Calculated properties

- Fe₃Co₂Pt (No. 123): SevenNet-0 (machine-learned potential) formation energy per atom -0.1 eV/atom
- Co₂Al₅ (No. 12): GGA-PBE N(E) within ~0.2 eV of EF 0.407 states/eV per atom
- Cd₅HgS₆ (No. 156), neutral mercury-on-cadmium antisite defect (Hg_Cd) (site 4 of 5), 36-atom host supercell, chemical potentials taken from the elemental phases: GGA-PBEsol defect formation energy 0.9 eV
- In2PAs (R3m), (11-20) surface, 6.3 Å film: PBEsol+D3 (remark: doubtful: it includes the strain energy of another functional's geometry) surface energy γ 0.8 J m-2
- Ge₄S₂TeSe (No. 6): rVV10 (remark: doubtful: the cell and its end members may not have kept one structure) formation energy referenced to the P21/m phases of Ge₂SSe and Ge₂STe 8.538 meV per atom
- Al₂InGaO₆ (No. 164), (101̄0) face, 10.9 Å thick: revPBE (remark: doubtful: it includes the strain energy of another functional's geometry) surface energy γ 0.9 J m-2
- TaNbC (No. 156), (112̄0) face, 6.2 Å thick: GGA-PBEsol surface energy γ 3.6 J m-2
- AgCd₂AlTe₄ (No. 25), neutral tellurium monovacancy (V_Te) (next to 2 Al and 2 Cd), 32-atom host supercell, chemical potentials taken from the elemental phases: GGA-PBEsol defect formation energy 3.2 eV
- Cu₂GaInO₄ (No. 164), neutral gallium-on-copper antisite defect (Ga_Cu), 32-atom host supercell, chemical potentials taken from the elemental phases: GGA-PBEsol defect formation energy -0.1 eV
- Ga₅AlN₃P₃ (No. 156), silicon incorporated on the nitrogen sublattice (Si_N) (next to 3 Al and 1 Ga), sublattice concentration 1/9: revPBE theoretical HOMO-LUMO energy gap ΔEHL 0.000 eV
- Al5InGa2P6As2 (P1), neutral Cu interstitial, 32-atom cell, from the pure elements: r2SCAN+rVV10 (remark: doubtful: it includes the strain energy of another functional's geometry) defect formation energy 2.0 eV
- CdMnSSe (No. 160), neutral sulfur monovacancy (V_S), calculated in a cell of 32 atoms: GGA-PBEsol N(E) within ~0.4 eV of EF 0.267 states/eV per atom, total spin moment per cell 0.026 Bohr magnetons, maximum site-projected spin moment 4.150 Bohr magnetons